First-principles data

A neutral Ga vacancy in tetragonal YGaAl₂ [P4/mmm] (32-atom host supercell, chemical potentials taken from the elemental phases) was studied in BEEF-vdW (remark: doubtful: it includes the strain energy of another functional's geometry), where its E_form equals 1.56 eV.
Neutral antisite Ga on the Ir sublattice in tetragonal IrZnGa₄ [I4/mcm] (24-atom host supercell, chemical potentials taken from the elemental phases) was studied in DFT-HSE06 (remark: doubtful: it includes the strain energy of another functional's geometry), where its E_form equals 2.02 eV.
Within DFT (LDA), a neutral N interstitial in SrPtGa [P-6m2] (24-atom cell, from the pure elements) (remark: doubtful: it includes the strain energy of another functional's geometry) is found to have an E_form of -1.19 eV.
Within DFT-PBEsol, a neutral Sr-on-Pb antisite in Sr4PbO5 [I4] (40-atom cell, from the pure elements) is found to have an E_form of -3.33 eV.
Neutral antisite Ir on the In sublattice in tetragonal ZrIr₂In [P4/mmm] (32-atom host supercell, chemical potentials taken from the elemental phases) was studied in PET-MAD-S 1.6 (machine-learned potential), where its E_form equals -0.19 eV.
Neutral antisite Ge on the Mo sublattice in tetragonal WMoGeSi₃ [P4/mmm] (48-atom host supercell, chemical potentials taken from the elemental phases) was studied in MS-PBEl (remark: doubtful: it includes the strain energy of another functional's geometry), where its E_form equals 5.27 eV.
Within DFT-PBEsol, a neutral Ge vacancy in rhombohedral Mg₄Ag₃Ge [R-3m] (32-atom host supercell, chemical potentials taken from the elemental phases) is found to have an E_form of 0.64 eV.
Within r2SCAN+D3(BJ)-ATM, a neutral Ta vacancy (next to 2 Mo, 6 Ta and 6 W) in monoclinic Ta₅W₅Mo₂ [C2/m] (36-atom host supercell, chemical potentials taken from the elemental phases) is found to have an E_form of 4.56 eV.